{"compound": "GeO8Ti2Zr", "space_group": "I-4m2, No. 119", "method": "DFT-PBEsol", "E_f [eV/atom]": -2.62}
{"compound": "MoSi6W2", "space_group": "C222, No. 21", "system": "(100) in-plane biaxial strain of +2.4%", "method": "DFT-PBEsol", "mean atomic volume [A^3/atom]": 13.8}
{"compound": "As4Cd2GaTa", "space_group": "Pmm2, No. 25", "method": "DFT (r2SCAN)", "E_f [eV/atom]": -0.15}
{"compound": "Cu3NaO2", "space_group": "R-3m, No. 166", "method": "r2SCAN+D4", "electron band mass [mₑ]": 2.17}
{"compound": "Be4O7Te", "space_group": "F-43m, No. 216", "system": "(111) in-plane biaxial strain of -1.5%", "method": "DFT-PBEsol", "lattice parameter a [angstrom]": 7.549, "D_calc [g cm⁻³]": 4.257, "mean nearest-neighbour distance [angstrom]": 1.640, "minimum distance from Te to its nearest neighbors [angstrom]": 1.920, "maximum first-shell Te–neighbour separation r_max [angstrom]": 1.921, "strain component in the direction normal to (111) [%]": 0.789, "lab value": "unstrained Be4O7Te (cubic, F-43m): a = 7.577 Å (neutron powder diffraction), density = 4.2 g/cm³ (powder, measured density)"}
{"compound": "MoN2Nb", "space_group": "R-3m, No. 166", "method": "PET-OMAD-S (machine-learned potential)", "remark": "doubtful: it relaxed to a cell whose proportions differ from the given one's by over 8%", "E_f [eV/atom]": -0.70}
{"compound": "B3P2As", "space_group": "Imm2", "method": "GFN1-xTB (tight binding)", "softest optical mode frequency at q = 0 (negative if unstable) [cm⁻¹]": 201.3}
{"compound": "orthorhombic zinc silicon nitride", "system": "-2% [001] uniaxial strain", "method": "GLLB-SC", "harmonic mean of the directional hole effective masses [mₑ]": 1.209}